Simulation summary

1. MnGaMoO₆ in P4₂nm: HSE06 calculated band gap 1.24 eV